First-principles data

HSE06-D3(BJ)//r2SCAN+rVV10 predicts that an inhibitor layer of FC6H4NH2 (bound by FC6H4NH2 → C6H5NF* + H*, opening a bond of the surface) on methylated amorphous SiO2 (a model of SiOCH), with 2.8 Si-CH3 and 1.4 OH per nm² (1.45 nm² cell) (remark: r2SCAN+rVV10 missed its lab check on layers' densities and losses; one patch of a glass that a learned potential made; the slab may have a lower form; this layer may not form) has a reaction energy per added molecule (from 0 to 0.7 per nm²) of -1.02 eV, a reaction energy per added molecule (from 0.7 to 1.4 per nm²) of -0.94 eV, a reaction energy per added molecule (from 1.4 to 2.1 per nm²) of -0.27 eV, a reaction energy per added molecule (from 2.1 to 2.8 per nm²) of -0.33 eV, a reaction energy per added molecule (from 2.8 to 3.4 per nm²) of -0.34 eV and a reaction energy per added molecule (from 3.4 to 4.1 per nm²) of -0.04 eV.

BEEF-vdW on rev-vdW-DF2 geometries predicts that an ordered monolayer of the alkyne C8H6 (R-C≡CH → RCC* + ½ H2, R = phenyl) on unmodified copper (111) (remark: not checked against measurements; a small difference, which magnifies errors) has a reaction energy per added molecule (on going from 3.64 to 4.55 per nm², negative if favourable) of -0.4 eV and a reaction energy per added molecule (on going from 4.55 to 5.21 per nm², negative if favourable) of 0.9 eV.

rev-vdW-DF2 gives an ordered monolayer of the thiol C12H23F3S (R-SH → RS* + H*, R = 12,12,12-trifluorododecyl, H* on a surface anion) on alpha-phase Al$_2$O$_3$ with a clean exposed (0001) plane (remark: not checked against measurements; a small difference, which magnifies errors) a reaction energy per added molecule (on going from 2.56 to 3.41 per nm², negative if favourable) of -2.5 eV.

r2SCAN+rVV10 gives an inhibitor layer of 1-hexyne (bound by BuCCH → C6H9* + ½ H2) on bare Ru(0001) (1.57 nm² cell) (remark: this method missed its lab check on layers' densities and losses) a reaction energy per added molecule (from 4.4 to 5.1 per nm²) of -1.90 eV, a reaction energy per added molecule (from 5.1 to 5.7 per nm²) of -2.16 eV, a reaction energy per added molecule (from 5.7 to 6.3 per nm²) of -1.92 eV and a reaction energy per added molecule (from 6.3 to 7 per nm²) of 1.43 eV.

optB88-vdW on rev-vdW-DF2 geometries gives an ordered monolayer of the thiol C7H8S (R-SH → RS* + ½ H2, R = benzyl) on unmodified tungsten (110) (remark: not checked against measurements; a small difference, which magnifies errors) a reaction energy per added molecule (on going from 3.54 to 4.04 per nm², negative if favourable) of -2.5 eV and a reaction energy per added molecule (on going from 4.04 to 4.72 per nm², negative if favourable) of -2.8 eV.

rev-vdW-DF2//r2SCAN+rVV10 gives an inhibitor layer of trimethoxy(propyl)silane (bound by Si(nPr)(OMe)3 + H* → SiC5H13O2* + CH4O) on non-crystalline Ta$_2$O$_5$ with 4.7 surface OH groups per square nanometer (supercell area of 1.27 nm²) (remark: r2SCAN+rVV10 missed its lab check on layers' densities and losses; one patch of a glass that a learned potential made; the slab has a lower form) a reaction energy per added molecule (from 0 to 0.8 per nm²) of -1.21 eV, a reaction energy per added molecule (from 0.8 to 1.6 per nm²) of -0.88 eV and a reaction energy per added molecule (from 1.6 to 2.4 per nm²) of -0.59 eV.

r2SCAN+rVV10 gives an inhibitor layer of chlorotrimethylsilane (bound by SiMe3Cl → SiC3H9* + Cl*) on bare TiN(100) (1.78 nm² cell) (remark: this method missed its lab check on layers' densities and losses; its electronic state is in doubt) a reaction energy per added molecule (from 0 to 0.6 per nm²) of -1.01 eV, a reaction energy per added molecule (from 0.6 to 1.1 per nm²) of -0.92 eV, a reaction energy per added molecule (from 1.1 to 1.7 per nm²) of -0.72 eV, a reaction energy per added molecule (from 1.7 to 2.2 per nm²) of -0.56 eV and a reaction energy per added molecule (from 2.2 to 2.8 per nm²) of 1.66 eV.

BEEF-vdW on rev-vdW-DF2 geometries gives an ordered monolayer of the phosphonic acid C10H6F17O3P (R-PO(OH)2 → RPO3H* + H*, R = 1H,1H,2H,2H-perfluorodecyl, H* on a surface anion) on bare (111) surface of Cu$_2$O (remark: not checked against measurements; a non-stoichiometric surface may be more stable; a small difference, which magnifies errors; at one density or more, includes a rearrangement of the surface; at one density or more, a proton has passed between the heads, so the equation gives their average form) a reaction energy per added molecule (on going from 2.15 to 3.23 per nm², negative if favourable) of -3.5 eV.

rev-vdW-DF2 predicts that an ordered monolayer of the alcohol C4H10O (R-OH → RO* + H*, R = butyl, H* on a surface anion) on bare monoclinic WO3(001) (remark: not checked against measurements; a small difference, which magnifies errors; at one density or more, protons moved, so the layer isn't quite the equation's product) has a reaction energy per added molecule (on going from 1.84 to 3.69 per nm², negative if favourable) of -1.6 eV.

optB88-vdW on rev-vdW-DF2 geometries gives an ordered monolayer of the carboxylic acid C19H38O2 (R-COOH → RCOO* + H*, R = octadecyl, H* on a surface anion) on bare ($\bar{1}$11)-oriented monoclinic HfO$_2$ surface (remark: not checked against measurements; a small difference, which magnifies errors) a reaction energy per added molecule (on going from 2.29 to 4.58 per nm², negative if favourable) of -3.9 eV.

optB88-vdW on rev-vdW-DF2 geometries gives an ordered monolayer of the phosphonic acid C10H6F17O3P (R-PO(OH)2 → RPO3H* + ½ H2, R = 1H,1H,2H,2H-perfluorodecyl) on unmodified gold (111) (remark: not checked against measurements; without the herringbone reconstruction; a small difference, which magnifies errors) a reaction energy per added molecule (on going from 2.29 to 2.75 per nm², negative if favourable) of -2.0 eV and a reaction energy per added molecule (on going from 2.75 to 3.43 per nm², negative if favourable) of -1.9 eV.

BEEF-vdW on rev-vdW-DF2 geometries predicts that an ordered monolayer of the alkene C14H28 (Si-H* + R-CH=CH2 → Si-CH2CH2R*, R = dodecyl) on H-terminated Si(111) (one H per surface Si atom) (remark: not checked against measurements; a small difference, which magnifies errors) has a reaction energy per added molecule (on going from 3.13 to 3.91 per nm², negative if favourable) of -1.0 eV and a reaction energy per added molecule (on going from 3.91 to 5.21 per nm², negative if favourable) of 2.7 eV.